HSE12s predicts that cubic MnPtCoAl (F-43m, no. 216) has a compression modulus of 124 GPa.
PBEsol gives orthorhombic K<sub>2</sub>PdTe<sub>2</sub> (Cmc2<sub>1</sub>, no. 36) (remark: doubtful) a R(589 nm) of 31.11 % and a k at 589 nm of 1.619.
rVV10 predicts that monoclinic AgSbS<sub>16</sub>F<sub>6</sub> (C2/c, no. 15) (under 1.5 GPa pressure) (remark: without LO-TO splitting) has a highest optical phonon frequency at Γ of 592 cm⁻¹.
B3LYP gives orthorhombic ordered Mg<sub>0.25</sub>Cd<sub>0.5</sub>Zn<sub>0.25</sub>Te (Pmm2, no. 25) a calculated energy band gap of 2.28 eV.
PBEsol gives rhombohedral TiW<sub>3</sub>S<sub>6</sub>Se<sub>2</sub> (R-3m, no. 166) a N(E) within ~0.4 eV of E<sub>F</sub> of 0.504 states/eV per atom.
PET-OMat-S+D3(BJ) (machine-learned potential) gives tetragonal K<sub>2</sub>SiBr<sub>6</sub> (I4/m, no. 87) an arithmetic mean of the Voigt and Reuss shear moduli of 5.91 GPa, a Young's modulus E in the Hill approximation of 15.75 GPa, a C<sub>11</sub> of 27.53 GPa, a C<sub>12</sub> of 5.92 GPa, a C<sub>13</sub> of 13.06 GPa and a C<sub>33</sub> of 22.40 GPa.
vdW-DF-C09 predicts that monoclinic ordered AlGaS<sub>0.5</sub>Se<sub>2.5</sub> (Cm, no. 8) has a calculated lowest direct band-gap energy E<sub>dir</sub> of 0.706 eV.
GAM predicts that monoclinic SiO<sub>2</sub> (silica) (P2<sub>1</sub>/c, no. 14) has a mean clamped-ion dielectric constant of 2.094 and a n<sub>avg</sub> (long-wavelength limit, mean over directions) of 1.447. In experiments on SiO2 (amorphous), the refractive index is 1.46 (glass). In experiments on SiO2 (α-quartz, P3121), the electronic permittivity is 2.4.
HSE06+D3(BJ) gives monoclinic C<sub>2</sub>MgN<sub>2</sub>Se<sub>2</sub> (P2<sub>1</sub>/c, no. 14) a cell volume per atom of 18.7 Å3/atom.
SCAN gives rhombohedral AgCO<sub>3</sub> (R-3c, no. 167) a N(E) within ~0.2 eV of E<sub>F</sub> of 0.497 states/eV per atom.
rVV10+SOC predicts that rhombohedral W<sub>5</sub>Al<sub>2</sub>C<sub>3</sub> (R-3m, no. 166) (remark: doubtful: it includes the strain energy of another functional's geometry) has a heat of formation of 0.17 eV/atom.
HSE06 predicts that monoclinic Ba<sub>2</sub>SiSSe<sub>3</sub> (P2<sub>1</sub>/m, no. 11) has a CBM effective mass of 0.80 m_e.
HISS+SOC predicts that tetragonal ZrIr<sub>2</sub>Co (P4/mmm, no. 123) has a minimum optical phonon frequency ω<sub>min</sub> at the Γ point (imaginary modes negative) of 141.8 cm⁻¹.
SCAN gives rhombohedral AuNbN<sub>2</sub> (R-3m, no. 166) (remark: doubtful: the gap is so narrow that the bands may be inverted) a CBM effective mass of 0.08 m_e.
PBEsol gives tetragonal ordered InP<sub>0.5</sub>Sb<sub>0.5</sub> (P-4m2, no. 115) (under 1.5 GPa pressure) a cell volume per atom of 23.1 Å3/atom.
r2SCAN predicts that monoclinic K<sub>2</sub>Ag<sub>2</sub>TiS<sub>4</sub> (C2, no. 5) has a net magnetization of 0.02 μ_B/atom.